Computed values

Crystal, Symmetry, System, Theory, Remark, Result
tetragonal Al3CoRu2, "P4/nmm, no. 129", "neutral C interstitial, calculated in a cell of 24 atoms", HISS, -, DOS near E_F (about ±0.4 eV) 0.203 states/eV per atom
orthorhombic Nb2AsP(0 1 0) slab, "Imm2, no. 44", 5.1 Å thick, PET-OMat-S (machine-learned potential), -, γ_surf 2.21 J m-2
hexagonal GaPdMg(10-10) slab, "P-62m, no. 189", 8.5 Å thick, HSEsol, -, calculated electronic band gap 0.00 eV
CuAl2-type NiTa2, -, "Pd on the Ni site, 1 of 8 replaced", DFT (r2SCAN), -, substitutional energy 0.50 eV
tetragonal ZnBaSe2(1 0 1) slab, "P42/m, no. 84", 8.5 Å thick, HSE03+SOC, -, valence band maximum below the vacuum level 5.83 eV
monoclinic Al2FeLiO6, "C2/m, no. 12", "Co on the Fe site, 1 of 5 replaced", N12, not the ground state, calculated gap between the highest occupied and lowest unoccupied levels 0.000 eV
trigonal InAg2Au(11-20) slab, "P-3m1, no. 164", 9.1 Å thick, DFT-PBEsol, -, DOS near E_F (about ±0.2 eV) 0.316 states/eV per atom
tetragonal Cu2Ag3(1 1 0) slab, "I4/mmm, no. 139", 7.9 Å thick, DFT (r2SCAN), -, calculated electronic band gap 0.00 eV
indium monotelluride-II, -, -, r²SCAN+SOC, -, DOS near E_F (about ±0.4 eV) 0.433 states/eV per atom
orthorhombic AlPd5Sc2, "Pbam, no. 55", "Cd on the Pd site (next to 2 Al, 7 Pd and 4 Sc), 1 of 20 replaced", DFT-PBEsol, -, DOS near E_F (about ±0.4 eV) 0.547 states/eV per atom
cubic InMgSrBa(1 1 0) slab, "F-43m, no. 216", 5.8 Å thick, MACE-MPA-0 (machine-learned potential), -, γ_surf 0.35 J m-2
cubic NiCdRbCsF6, "F-43m, no. 216", -, mBJ, not the ground state, maximum local spin moment 1.865 Bohr magnetons
GaAl2P3, Cmc21, "(110) surface, 7.6 Å film", rMGGAC, "doubtful: the run may have ended in a false, metastable or unconverged electronic or spin state", calculated E_g (direct) 2.546 eV
monoclinic Zn4Mg8Sr, "C2/m, no. 12", "neutral vacancy on the Mg sublattice (12-fold site), vs. pure elements, 26 atoms/cell", DFT-PBEsol, -, E_f 1.04 eV
Zr3W3Al2C4, P3m1, "Ti substituting for Zr (site 2 of 3), 1 in 12", hybrid DFT (HSE06), doubtful: it includes the strain energy of another functional's geometry, substitutional energy -0.07 eV
β-uranium disilicide(11-20) slab, "P6/mmm, no. 191", 6.0 Å thick, DFT-PBEsol, -, γ_surf 1.54 J m-2
triclinic CuRb4Si2O7, "P-1, no. 2", "neutral vacancy on the O sublattice (site 4 of 4), vs. pure elements, 28 atoms/cell", hybrid DFT (HSE06), -, E_f 4.95 eV
tetragonal Bi5InCa2, "I4/mmm, no. 139", "neutral In antisite on the Bi site (next to 8 Bi and 4 Ca), vs. pure elements, 32 atoms/cell", TM, doubtful: it includes the strain energy of another functional's geometry, E_f 0.09 eV
hexagonal HfBe2(11-20) slab, "P6/mmm, no. 191", 11.3 Å thick, DFT (r2SCAN), -, nearest-neighbor distance averaged over all atoms 2.327 Å; film thickness (nucleus to nucleus) 9.367 Å; shortest interatomic distance d_min 2.159 Å
orthorhombic Ti2ScN2(0 1 0) slab, "Immm, no. 71", 10.3 Å thick, DFT-PBEsol, -, work function 3.11 eV
rhombohedral Ca4N2BrI(11-20) slab, "R-3m, no. 166", 7.4 Å thick, DFT (r2SCAN), -, calculated E_g (direct) 1.650 eV
trigonal Y3Mg8Ca, "P3m1, no. 156", "neutral vacancy on the Y sublattice (next to 3 Ca, 12 Mg and 1 Y), vs. pure elements, 36 atoms/cell", PET-OMat-S (machine-learned potential), -, E_f 1.25 eV
hexagonal Y2CSe, "P63/mmc, no. 194", "Cl on the Se site, 1 of 8 replaced", hybrid DFT (HSE06), -, substitutional energy -0.10 eV
orthorhombic BiPd3(1 0 0) slab, "Pmma, no. 51", 16.4 Å thick, HSE12, doubtful: it includes the strain energy of another functional's geometry, γ_surf 0.95 J m-2
zinc aluminate spinel, "Fd-3m, no. 227", -, hybrid DFT (HSE06), -, calculated widest band gap in the vicinity of the Fermi level 6.002 eV; calculated gap between the highest occupied and lowest unoccupied levels 6.002 eV
tetragonal Ru2LaSiAs(1 0 0) slab, "I4mm, no. 107", 8.4 Å thick, PET-OMAD-S (machine-learned potential), -, γ_surf 1.76 J m-2
orthorhombic CsBr3 (cesium tribromide), "Pnma, no. 62", -, hybrid DFT (HSE06), -, calculated widest band gap in the vicinity of the Fermi level 3.507 eV; calculated gap between the highest occupied and lowest unoccupied levels 3.507 eV
melilite CoSr2Ge2O7, -, "neutral vacancy on the O sublattice (next to 2 Ge), calculated in a cell of 48 atoms", RS-DDH, -, calculated widest band gap in the vicinity of the Fermi level 4.694 eV; calculated gap between the highest occupied and lowest unoccupied levels 4.694 eV; total magnetization of the cell 12 Bohr magnetons; maximum local spin moment 2.613 Bohr magnetons
monoclinic BiPbO2Cl, "P21/m, no. 11", -, hybrid DFT (HSE06), -, a 5.648 Å; unit-cell edge length b 5.581 Å; lattice parameter c 6.904 Å
orthorhombic CdSr2O3, "Immm, no. 71", "neutral Cd antisite on the Sr site, calculated in a cell of 30 atoms", hybrid DFT (HSE06), -, mean outward displacement of first-shell atoms from the defect site -0.074 Å; largest atomic shift in the host crystal 0.088 Å
monoclinic Rh6IrFe2, "C2/m, no. 12", -, DFT (r2SCAN), -, net spin moment 0.76 μB/atom
Ba3Sc2Bi4, C2/m, "neutral Sc-on-Bi antisite (3-fold site), 27-atom cell", DFT-PBEsol, "doubtful: the moment doesn't fit the electron count, so bands are partly filled on this k-mesh", total magnetization of the cell 2.263 Bohr magnetons; maximum local spin moment 0.609 Bohr magnetons